Formula, Space group, System, measured, Functional, Remark, Result
Rb₂GeF₂Cl₄, #12, -, -, PET-MAD-S 1.6 (machine-learned potential), -, minimum optical phonon frequency ω_min at the Γ point (imaginary modes negative) -29.20 1/cm
TiSiTe, #129, -, -, PBEsol+DMFT, -, maximum PM-phase persistent d-shell moment 0.048 μB; largest instantaneous d-shell magnetic moment 1.622 μB; quasiparticle mass renormalisation 1.100
CsC2O2, C2/m, -, -, MS1, -, volume per atom 20.0 A^3/atom
NiAs-type scandium monotelluride, -, -, -, r2SCAN meta-GGA, -, electronic DOS in a window of about ±0.2 eV centered on the Fermi energy 0.719 states/eV per atom; mean Fermi speed 3.591 10⁵ m/s; arithmetic mean of the Voigt and Reuss shear moduli 35.07 GPa; polycrystalline Young's modulus (Hill) 89.37 GPa; c11 93.48 GPa; c12 34.26 GPa
SrYSi₂, #38, -, -, DFT (PBEsol), -, volume per atom 23.7 A^3/atom
Ta₂W, #129, -, -, r2SCAN meta-GGA, -, crystal density 17.54 g cm⁻³; mean nearest-neighbour distance 2.800 Å; cell length a 3.231 Å; cell length c 9.898 Å; ⟨d⟩ from the W site to its 14 NNs 2.976 Å
HfRu₂Si₂, #139, -, -, optB88-vdW, -, volume per atom 15.6 A^3/atom
ScRhTe, F-43m, "+2.25% biaxial strain in the (001) plane, other dimensions held", -, r2SCAN meta-GGA, -, energy difference ΔE with respect to the unstrained lattice 16.71 meV atom⁻¹; average of the two in-plane principal stresses (tension taken as positive) 5.470 GPa
Rb2LiScF6, Fm-3m, on the lattice of Rb2LiGaF6, -, N12, -, minimum optical phonon frequency ω_min at the Γ point (imaginary modes negative) 105.1 1/cm; direction-averaged optical dielectric constant 2.280; polarization-averaged long-wavelength refractive index 1.510; double refraction (ne − no) 0.000
HfTiCu₄In₂, #123, -, -, HSE06 hybrid DFT, -, minimum optical phonon frequency ω_min at the Γ point (imaginary modes negative) 64.97 1/cm
Hf₂W₃Mn, #166, -, -, HSE06 hybrid DFT, -, formation energy per atom 0.18 eV per atom
RbNbS2, P-6m2, -, -, DFT (PBEsol), doubtful, direction-averaged optical dielectric constant 10.84; polarization-averaged long-wavelength refractive index 3.292
CsCl-type AuMg, -, "+2.25% biaxial strain parallel to (001), zero out-of-plane strain", -, AM05, -, electronic DOS in a window of about ±0.2 eV centered on the Fermi energy 0.291 states/eV per atom; mean Fermi speed 13.27 10⁵ m/s
RbNbF₃, #221, -, -, DFT (PBEsol), "doubtful: the cells may be in different spin or electronic states, so their differences needn't come from the stated change", formation energy per atom -2.08 eV per atom
HfIr₂In, #139, -, -, HSE06 hybrid DFT, -, formation energy per atom -0.84 eV per atom
Ti₃GeN₂, #194, -, -, r2SCAN meta-GGA, -, intrinsic resistivity at 300 K 42.9 uOhm cm
MgZnSe₂, #160, biaxially strained by -3.6% in the (0001) plane, -, SevenNet-l3i5 (machine-learned potential), -, volume per atom 24.2 A^3/atom
Mg2Si2P3Bi, C2, -, -, HSE06 hybrid DFT, -, calculated Eg 1.43 eV
Ga₅P₃Sb₂, #160, -, -, HISS, -, calculated Eg^dir 0.590 eV; mh* (harmonic average over directions) 0.201 m_e
wurtzite gallium(III) nitride, -, "[11̄00], [112̄0] shear strain component = +2.25%", "unstrained GaN (P63mc): band gap = 3.36 eV (300 K, direct)", HISS, -, calculated Eg^dir 4.164 eV; energy difference ΔE with respect to the unstrained lattice 2.280 meV atom⁻¹; shearing stress (τ) 2.873 GPa
half-Heusler ZrRhBi, -, -, -, MACE-MPA-0+D3(BJ) (machine-learned potential), -, formation energy per atom -0.72 eV per atom
W₂Mo₂Si₇Ge, #107, -, -, r2SCAN meta-GGA, -, electronic DOS in a window of about ±0.4 eV centered on the Fermi energy 0.107 states/eV per atom; maximum zone-centre vibrational frequency of the computational cell 439.4 1/cm; mixing energy relative to WMoGe₄ and WMoSi₄ in the P4/mmm structure 9.150 meV atom⁻¹
ZrCo₂P₂, #139, -, -, HSE12, -, calculated Eg 0.00 eV
Ta₂Al₅Co, #65, -, -, PET-OMat-S (machine-learned potential), not the ground state, arithmetic mean of the Voigt and Reuss shear moduli 69.74 GPa; polycrystalline Young's modulus (Hill) 177.5 GPa; maximum zone-centre vibrational frequency of the computational cell 369.9 1/cm; mixing energy relative to TaAl₃ and TaCo₃ in the I4/mmm structure 108.2 meV atom⁻¹; νH 0.273; longitudinal wave velocity of the polycrystalline aggregate 5.469 km/s
CrGeS2, R-3m, -, -, DFT (PBEsol), not the ground state, volume per atom 18.6 A^3/atom
Au₂AsPSe₈, #1, -, -, r²SCAN+D3(BJ), doubtful, electron band mass 0.61 m_e
Rb₂CrF₅, #123, biaxially strained by +4.5% in the (001) plane, -, PBEsol+SOC, -, highest spin moment of any atom 2.769 μB; max. abs. orbital moment on a single atom 0.032 μB
Sn2S3Te, P-3m1, -, -, r²SCAN+D3(BJ), -, crystal density 4.969 g cm⁻³; mean nearest-neighbour distance 2.644 Å; cell length a 7.538 Å; cell length c 6.264 Å; Te–neighbour distance averaged over the 3 closest atoms 2.861 Å
HfTiSe₄, #10, -, -, r²SCAN+D3(BJ), -, "cell length a 6.113 Å; b lattice parameter 3.653 Å; cell length c 6.327 Å; crystal density 6.372 g cm⁻³; mean nearest-neighbour distance 2.585 Å; ∠(a, c) of the conventional cell 90.04 °"
MgSc₂InN, #123, -, -, DFT-LDA, -, electronic DOS in a window of about ±0.2 eV centered on the Fermi energy 0.236 states/eV per atom
Zr₂NiAs₄, #115, -, -, DFT (PBEsol), without LO-TO splitting, maximum zone-center phonon frequency (no LO-TO splitting) 311 1/cm
MgCd₂HgS₄, #156, -, -, PET-MAD-S 1.6+D3(BJ) (machine-learned potential), without LO-TO splitting, maximum zone-center phonon frequency (no LO-TO splitting) 364 1/cm